Computed values

## low-density amorphous InGaZnO4 (4.75 g/cm³), O atom (neighbours Zn at 1.96 Å (which has 4 O), Zn at 2.01 Å (4 O), Zn at 2.09 Å (4 O), In at 2.15 Å (3 O); 3.47 Å from the defect) at an O vacancy holding one H (charge 0; as H on metal; the missing O was bonded to 1 In, 1 Ga and 1 Zn; nearest metals In at 1.8 Å, Zn at 2.0 Å, Ga at 2.3 Å, In at 3.7 Å and Zn at 4.1 Å)
r2SCAN results
remark: not checked against measurements; a learned potential made the glass; this form is never the stable one in HSE06
contact hyperfine parameter for O-17: -91.0 MHz
¹⁷O hyperfine tensor eigenvalue closest to zero: -73.0 MHz
principal ¹⁷O hyperfine coupling constant of intermediate magnitude: -74.0 MHz
¹⁷O hyperfine coupling Azz (largest-magnitude principal value): -125 MHz